{"compound": "Y4IrTe3", "space_group": "Cmmm", "system": "neutral Y vacancy (next to 1 Ir and 5 Te), 32-atom cell, from the pure elements", "method": "r2SCAN meta-GGA", "formation energy [eV]": 1.94}
{"compound": "rhombohedral BaMgPdZn", "space_group": "R3m, No. 160", "system": "neutral palladium self-interstitial (Pdᵢ), pure-element reservoirs, 32-atom supercell", "method": "r²SCAN+SOC", "remark": "doubtful: it includes the strain energy of another functional's geometry", "formation energy [eV]": -0.12}
{"compound": "tetragonal Ba₄Sr₅Ir", "space_group": "I4/mmm, No. 139", "system": "neutral strontium self-interstitial (Srᵢ), pure-element reservoirs, 30-atom supercell", "method": "vdW-DF-cx", "remark": "doubtful: it includes the strain energy of another functional's geometry", "formation energy [eV]": 0.53}
{"compound": "rhombohedral Al₇P₂As₃Sb₂", "space_group": "R3m, No. 160", "system": "neutral phosphorus vacancy (V(P)) (site 2 of 2), pure-element reservoirs, 56-atom supercell", "method": "DFT (PBEsol)", "formation energy [eV]": 3.09}
{"compound": "SrSi2", "space_group": "R-3m", "system": "neutral Sr vacancy, 24-atom cell, Si-rich", "method": "PET-MAD-S 1.6 (machine-learned potential)", "formation energy [eV]": 1.12}
{"compound": "trigonal CoGa₂Al₆", "space_group": "P31m, No. 157", "system": "neutral gallium vacancy (V(Ga)), pure-element reservoirs, 54-atom supercell", "method": "rev-vdW-DF2", "remark": "doubtful: it includes the strain energy of another functional's geometry", "formation energy [eV]": 1.29}
{"compound": "rhombohedral CaBi₂RuO₆", "space_group": "R3, No. 146", "system": "neutral interstitial fluorine atom (Fᵢ), pure-element reservoirs, 30-atom supercell", "method": "AM05", "remark": "doubtful: it includes the strain energy of another functional's geometry", "formation energy [eV]": -1.52}
{"compound": "Ca3Ga4Al2", "space_group": "C2/m", "system": "neutral Al-on-Ca antisite (13-fold site), 27-atom cell, from the pure elements", "method": "TM", "remark": "doubtful: it includes the strain energy of another functional's geometry", "formation energy [eV]": 2.06}
{"compound": "RuCu8Al3", "space_group": "P3m1", "system": "neutral Al-on-Cu antisite (site 2 of 8), 36-atom cell, from the pure elements", "method": "r²SCAN+SOC", "remark": "doubtful: it includes the strain energy of another functional's geometry", "formation energy [eV]": -0.50}
{"compound": "trigonal Au₃Ag₂In₄", "space_group": "P3m1, No. 156", "system": "neutral antisite indium on the silver sublattice (In(Ag)) (10-fold site), pure-element reservoirs, 36-atom supercell", "method": "rMS-RPBEl", "remark": "doubtful: it includes the strain energy of another functional's geometry", "formation energy [eV]": -0.66}
{"compound": "trigonal La₃AgAl₃Ge₂", "space_group": "P31m, No. 157", "system": "neutral aluminum self-interstitial (Alᵢ), pure-element reservoirs, 27-atom supercell", "method": "DFT (PBEsol)", "formation energy [eV]": 2.54}
{"compound": "Rb4KI5", "space_group": "Immm", "system": "neutral K interstitial, 30-atom cell, from the pure elements", "method": "r2SCAN meta-GGA", "formation energy [eV]": 1.83}
{"compound": "tetragonal Cd₃SnSe₄", "space_group": "P4/mmm, No. 123", "system": "neutral selenium vacancy (V(Se)) (next to 2 Cd and 4 Sn), pure-element reservoirs, 32-atom supercell", "method": "DFT (PBEsol)", "formation energy [eV]": 1.66}
{"compound": "tetragonal V₂Al", "space_group": "I4/mmm, No. 139", "system": "neutral vanadium vacancy (Vac(V)), Al-rich case, periodic cell with 27 atoms", "method": "r2SCAN meta-GGA", "formation energy [eV]": 1.98}
{"compound": "triclinic Sc₂Bi₃SbTe₉", "space_group": "P1, No. 1", "system": "neutral antisite tellurium on the scandium sublattice (Te(Sc)) (site 2 of 2), pure-element reservoirs, 30-atom supercell", "method": "HSE06+D3(BJ)", "remark": "doubtful: it includes the strain energy of another functional's geometry", "formation energy [eV]": 4.21}
{"compound": "hexagonal SrNi₃Si₂", "space_group": "P6₃/mmc, No. 194", "system": "neutral nickel vacancy (V(Ni)) (7-fold site), pure-element reservoirs, 36-atom supercell", "method": "WC", "remark": "doubtful: it includes the strain energy of another functional's geometry", "formation energy [eV]": 1.45}
{"compound": "monoclinic MnZn₂O₃", "space_group": "Cc, No. 9", "system": "neutral manganese vacancy (V(Mn)), pure-element reservoirs, 36-atom supercell", "method": "r2SCAN meta-GGA", "formation energy [eV]": 4.23}
{"compound": "trigonal CoNi₆Ge₄", "space_group": "P3m1, No. 156", "system": "neutral germanium vacancy (V(Ge)) (next to 10 Ni), pure-element reservoirs, 33-atom supercell", "method": "rev-vdW-DF2", "remark": "doubtful: it includes the strain energy of another functional's geometry", "formation energy [eV]": 0.75}
{"compound": "YSc2In3N6", "space_group": "P4mm", "system": "neutral In-on-Y antisite, 48-atom cell, from the pure elements", "method": "HSE06 hybrid DFT", "remark": "doubtful: it includes the strain energy of another functional's geometry", "formation energy [eV]": 4.05}
{"compound": "rhombohedral Zr₃TaC₂N₂", "space_group": "R-3m, No. 166", "system": "neutral tantalum vacancy (V(Ta)), pure-element reservoirs, 32-atom supercell", "method": "r2SCAN meta-GGA", "formation energy [eV]": 5.93}
{"compound": "Cd6SeTe5", "space_group": "P1", "system": "neutral O interstitial, 24-atom cell, from the pure elements", "method": "mBEEF", "remark": "doubtful: it includes the strain energy of another functional's geometry", "formation energy [eV]": -0.42}
{"compound": "tetragonal Ti₃Pt₂Ga", "space_group": "P4/mmm, No. 123", "system": "neutral platinum vacancy (V(Pt)), pure-element reservoirs, 24-atom supercell", "method": "r2SCAN meta-GGA", "formation energy [eV]": 3.31}
{"compound": "monoclinic Au₄In₄Bi₃Sb", "space_group": "Cm, No. 8", "system": "neutral antisite indium on the gold sublattice (In(Au)) (next to 5 In and 3 Sb), pure-element reservoirs, 36-atom supercell", "method": "DFT (PBEsol)", "remark": "doubtful", "formation energy [eV]": 0.82}
{"compound": "tetragonal MgHf₄N₅", "space_group": "I4/m, No. 87", "system": "neutral interstitial hydrogen atom (Hᵢ), pure-element reservoirs, 30-atom supercell", "method": "AM05", "remark": "doubtful: it includes the strain energy of another functional's geometry", "formation energy [eV]": 1.52}